Within r²SCAN+D3(BJ), ordered Hf0.75Ti0.25S0.5Se1.5 (space group C2/m, monoclinic) is found to have a lattice constant a of 13.81 angstrom, a b of 3.673 angstrom and a cell length c of 12.72 angstrom.

Within r2SCAN, a P-for-O substitution (site 2 of 4) in scandium copper indium oxide (ScCu4In3O8) (space group P2/m, monoclinic) (1 in every 16 substituted) is found to have a lattice constant a of 5.708 angstrom, a b of 3.311 angstrom, a cell length c of 11.50 angstrom, an average nearest-neighbor distance at the doped site of 2.145 angstrom and a volumetric strain based on volume per atom of 0.652 %.

Within r²SCAN+rVV10, a Sb-for-Nb substitution in L12 NbRh3 (dopant: Sb, 25%) is found to have an electronic DOS in a window of about ±0.4 eV centered on the Fermi energy of 0.654 states/eV per atom.

A thin (110)-oriented layer of La2AgCu intermetallic (roughly 8 Å in thickness, outermost Ag sites occupied by Li) was studied in HSE06, where its electronic DOS in a window of about ±0.2 eV centered on the Fermi energy equals 0.784 states/eV per atom.

The (111) surface of rubidium tungsten bromide (Rb2WBr6) (space group Fm-3m, cubic) (11.9 Å slab) was studied in r²SCAN+SOC, where its WF equals 4.3 eV.

Within WC, the (100) surface of Y2Rh2Au (space group P4/mbm) (10.7 Å film) is found to have an electronic DOS in a window of about ±0.2 eV centered on the Fermi energy of 0.577 states/eV per atom.

Within HSE06, Se substituting for As (site 5 of 5) in GaAl5As5Sb (space group Pm) (1 in 20) (remark: doubtful: it includes the strain energy of another functional's geometry) is found to have a ΔE_sub of 0.8 eV.

The (110) surface of ruthenium iron iridium silicide (RuFeIrSi) (space group F-43m, cubic) (6.2 Å slab) was studied in r²SCAN+rVV10, where its net magnetic moment μ equals 1.0 μ_B/atom.